aqueous-phase [Fe(C2O4)2(H2O)2]−, octahedral, sextet, ligand bound by 4 carboxyl O; ligand, in any protonation state: oxalate; B3LYP-D4/C-PCM with no outer waters; bond distance d(O–H) for the H with the most positive atomic charge 0.972 Å; ZPVE 266.9 kJ/mol; number of atoms directly bonded to the iron atom 6
aqueous-phase [Hf(C3H2O4)(OH)3(H2O)]−, distorted octahedral, singlet, ligand bound by 2 carboxyl O; ligand, in any protonation state: malonate; B3LYP-D4/C-PCM with no outer waters; bond distance d(O–H) for the H with the most positive atomic charge 0.971 Å; ZPVE 299.5 kJ/mol; number of atoms directly bonded to the hafnium atom 6
aqueous [CeF(H2O)7]²⁺, distorted dodecahedral, doublet; B3LYP-D4/C-PCM with no outer waters; bond distance d(O–H) for the H with the most positive atomic charge 0.971 Å; ZPVE 432.6 kJ/mol; number of atoms directly bonded to the cerium atom 8
aqueous-phase [Ni(C2O4)(OH)(H2O)3]−, octahedral, triplet, ligand bound by 2 carboxyl O; ligand, in any protonation state: oxalate; B3LYP-D4/C-PCM with no outer waters; bond distance d(O–H) for the H with the most positive atomic charge 0.971 Å; ZPVE 291.2 kJ/mol; number of atoms directly bonded to the nickel atom 6